Simulation summary

DFT-PBEsol gives a (100)-oriented surface of tetragonal CoIn5 (space group No. 140) (6.9 Å thick layer) an electronic DOS in a window of about ±0.4 eV centered on the Fermi energy of 0.714 states/eV per atom.
SOGGA gives trigonal K2IrF6 (space group No. 164) a largest single-site spin moment (m_max) of 0.686 Bohr magnetons.
MACE-MPA-0 (machine-learned potential) gives Rb2Li2PbO4 (space group C2/m) a lowest zone-center optical phonon frequency (negative if imaginary) of 51.45 cm^-1.
PET-MAD-S 1.6+D3(BJ) (machine-learned potential) predicts that a neutral S vacancy (site 2 of 2) in Ga8TeSe5S2 (space group Pm) (32-atom cell, from the pure elements) has a ΔE_f of 3.69 eV.
DFT (LDA) gives a (100)-oriented surface of tetragonal ZnO (space group No. 87) (8.2 Å thick layer) (remark: doubtful: it includes the strain energy of another functional's geometry) an E_surf of 0.81 J m-2.
DFT-r2SCAN gives a substitutional hafnium impurity at the barium site (HfBa) (site 2 of 3) in tetragonal Ba3LaTi4O12 (space group No. 123) (1 out of 6) (remark: doubtful: the result may have an error that comes from the set-up or the analysis) a ⟨d⟩ from the doped site to its 12 NNs of 2.645 Å.
HSE06+D3 gives orthorhombic InSb3S6 (space group No. 36) a volume per atom of 26.5 A^3/atom.
DFT-PBEsol gives orthorhombic Sr2Ag4Te3S (space group No. 38) (remark: doubtful: it relaxed to a cell whose proportions differ from the given one's by over 8%) a volume per atom of 25.2 A^3/atom.